Calculated properties

Within transition-state theory on rev-vdW-DF2//r2SCAN+rVV10, the reaction C2H3O2* + H2O → AcOH + OH* at a full inhibitor layer of acetic acid (bound by AcOH + OH* → C2H3O2* + H2O; 6.7 per nm²) on amorphous HfO2 with 6.7 OH per nm² (1.19 nm² cell, gas at 10 Pa) (remark: r2SCAN+rVV10 missed its lab check on layers' densities and losses; a lower path may exist; an unconfirmed saddle; one patch of a glass that a learned potential made; the top comes before the co-reactant splits; with estimated vibrations) is found to have an Arrhenius activation energy at 250 °C, relative to the adsorbed state of 1.21 eV, a log10 of the rate constant from the adsorbed state in s⁻¹ at 250 °C of 3.0, a log kb (base 10, backward reaction, s⁻¹) at 250 °C of 9.8 and a log10 of the fraction of impinging molecules that react at 250 °C of -8.6.

The reaction O-H* + Ru(PhEt)(Et-chd) → O-Ru(PhEt)(Et-chd·H)* (Ru(PhEt)(Et-chd) = (1-ethyl-1,4-cyclohexadiene)(ethylbenzene)ruthenium) on TiN(111), with a full layer of O in the places of the next N, and H on one O in three (0.93 nm² cell, gas at 10 Pa) was studied in transition-state theory on optB88-vdW//r2SCAN+rVV10 (remark: r2SCAN+rVV10 missed its lab check on sticking probabilities; a higher saddle may lie on the way; crowded by its periodic images; with estimated vibrations), where its log10 of the rate constant from the adsorbed state in s⁻¹ at 250 °C equals -4.8.